self-trapped holes (a peroxide at charge +2) in amorphous Ga2O3, on atoms within a few Å of an O site at the top of the valence band, originally bonded to Ga at 1.78 Å, Ga at 1.78 Å, Fermi level at the conduction band minimum, against the perfect film
functional: HISS
remark: a learned potential made the glass; not checked against measurements, and a related check on crystals missed; one site in one model
E^f (q = +2): 6.21 eV

gas-phase dissociative ionization e⁻ + Rh(acac)(C2H4)2 → Rh(acac)(C2H4)⁺ + C2H4 + 2 e⁻, acac: acetylacetonato
functional: ωB97M-V//ωB97X-D3(BJ)
remark: not checked against measurements
thermodynamic threshold (T = 0 K): 8.64 eV

ZrSi2 (zirconium disilicide) (No. 63), V_{Zr}
functional: r2SCAN + defect scattering theory
remark: not checked against measurements
Tr(Δρ0)/(3c) (c → 0): 44.7 μΩ cm per at.%
a-axis residual resistivity per atomic percent in the dilute limit: 33.0 μΩ cm per at.%
dρ_0,b/dc (c → 0): 74.4 μΩ cm per at.%
residual resistivity increase per at.% of defects along [001], dilute limit: 26.6 μΩ cm per at.%

aqueous conversion of [Ru(C2H4NO2)(H2O)4]⁺ (octahedral, singlet, ligand bound by 1 amine N and 1 carboxyl O) to [Ru(C2H4NO2)(H2O)5]⁺ (octahedral, singlet, ligand bound by 1 amine N), balanced by liquid water; ligand, in any protonation state: glycinate
functional: r2SCAN-D4/SMD//B3LYP-D4 with no outer waters
remark: not checked against measurements
ΔG° at 25 °C: 36.1 kJ mol⁻¹

dissociation of adsorbed CH3NHCCH2 into adsorbed CH2CNHCH2 and H on Ru(0001)
functional: r2SCAN+rVV10//rev-vdW-DF2
remark: not checked against measurements
reaction energy for separately adsorbed reactants and products: -0.25 eV

bare rutile TiO2(110), etch step CF3I(g) → CF3 (on 1 O and 1 Ti) + I (on 1 Ti) (CF3I breaking its C-I bond), 1.15 nm² cell
functional: RPBE//r2SCAN+rVV10
remark: not checked against measurements; sensitive to the slab's thickness
adsorption energy before reaction (negative if bound): 0.18 eV
reaction energy referenced to the separated reactants: -0.57 eV

gas-phase dissociation SiMe2I⁻ → SiMeI + CH3⁻
functional: ωB97M-V//ωB97X-D3(BJ)
remark: not checked against measurements
dissociation energy at 0 K: 4.17 eV

Cu(hfac)2 adsorbed on Al-terminated θ-CuAl2(001) precovered with 21.9 Cu per nm², 1.83 nm² cell, hfac: hexafluoroacetylacetonate
functional: optB88-vdW//rev-vdW-DF2
remark: the same calculation in rev-vdW-DF2 missed its lab check on clean surfaces; the surface itself rearranges; the layer rearranges into a lower form than its reference; it may split as it lands; the layer is metastable
adsorbate binding energy (negative = attractive): -3.49 eV
ΔE_ads relative to the clean surface (positive = weaker adsorption): 3.10 eV

amorphous Ga-Zn oxide (Ga:Zn = 2:1), O atom (neighbours Ga at 1.90 Å (which has 4 O), Ga at 1.91 Å (3 O), Ga at 1.94 Å (4 O); 2.68 Å from the defect) at an O vacancy holding one H (charge 0; as H on metal; the missing O was bonded to 2 Ga and 1 Zn; nearest metals Zn at 1.9 Å, Ga at 2.0 Å, Ga at 2.5 Å, Ga at 2.7 Å and Ga at 3.2 Å)
functional: HSE06 on r2SCAN geometries
remark: not checked against measurements; a learned potential made the glass; this form is never the stable one in HSE06
isotropic ¹⁷O hyperfine constant a_iso: -71.0 MHz
smallest-magnitude principal value of the ¹⁷O hyperfine tensor: -57.0 MHz
intermediate-magnitude principal value of the ¹⁷O hyperfine tensor: -57.0 MHz
oxygen-17 principal hyperfine parameter A of largest magnitude: -100 MHz

CH3C(C)(CH2)NH2(a) → CH3C(C)NH2(a) + CH2(a) on the cobalt (0001) surface
functional: r2SCAN+rVV10//rev-vdW-DF2
remark: the same calculation in rev-vdW-DF2 missed its lab check
intrinsic activation energy of the surface step, from the adsorbed reactant: 0.43 eV

ZB indium arsenide, Cr_{i}, growth conditions chosen to minimise the dopant's formation energy, Cr chemical potential -0.08 eV referenced to the element
functional: r2SCAN+rVV10 with HSE06 band edges
remark: a lower state may be missing; the defect may not keep this charge in a larger cell; not checked against measurements
formation energy E_f of the defect with charge +3 for a Fermi level at the top of the valence band: 1.28 eV

adsorbed SiBrCl2 on Si–Ti-terminated C54-TiSi2(131) (lattice constants ordered a < b < c)
functional: rev-vdW-DF2
remark: this method missed its lab check
formation energy with HCl(g), SiH4(g), HBr(g) and H2(g) as reference species: -4.62 eV

Ga dangling bond back-bonded to three As atoms near the HfO2/GaAs(110) interface, 1.0 Å into the GaAs from interface 1, the upper (110) face of GaAs against HfO2, total charge 0, reaction: Ga• + H2 → Ga-H + H
functional: HISS + transition-state theory with a kT/h prefactor
remark: one path at one site in one model; the H2 is bound to the site; the released atom ends up bonded, not free; an end point may not be fully relaxed; not checked against measurements
base-10 logarithm of the zero-point-corrected forward rate in s⁻¹ at 125 °C: 4.3
base-10 logarithm of the zero-point-corrected forward rate in s⁻¹ at 400 °C: 8.1

amorphous In-Ga-Zn oxide (In:Ga:Zn = 2:1:1), Ga atom (neighbours O at 1.82, 1.85 and 1.92 Å; H at 1.61 Å; nearest metal Zn at 2.79 Å; 1.61 Å from the defect) at an O vacancy holding one H (charge +1; as H on metal; the missing O was bonded to 1 Ga and 2 Zn; nearest metals Ga at 1.9 Å, Zn at 2.0 Å, Zn at 2.8 Å, Zn at 3.0 Å and Zn at 3.3 Å)
functional: r2SCAN ΔSCF
remark: not checked against measurements; a learned potential made the glass; without the cell's charged background, about 0.2 eV higher per unit of positive charge
Ga 2p BE shift vs. mean Ga BE of the defect-free film: 0.60 eV

gaseous AlH(OiPr), name: hydrido(isopropoxo)aluminium
functional: r2SCAN-D4//ωB97X-D3(BJ)
remark: not checked against measurements
vertical ionization energy: 7.70 eV
adiabatic ionization potential: 6.83 eV
E(neutral) − E(anion) with both at the neutral equilibrium geometry: 0.67 eV
EA (adiabatic): 1.02 eV
anion vertical electron detachment energy (VEDE): 1.35 eV

pristine Mo(110), MoCl5 adsorbed on a full inhibitor layer of pyridine (bound by pyridine → C5H4N* + ½ H2; 4.6 per nm²), less one molecule per cell,, supercell area 1.54 nm², p_gas = 10 Pa
functional: transition-state theory on rev-vdW-DF2//r2SCAN+rVV10
remark: not checked against measurements; the adsorbed precursor is ionized, so this holds only at about one per cell; with estimated vibrations
common logarithm of the fraction of sites occupied by the intact molecule at equilibrium at 400 °C, disregarding reactions: 0.0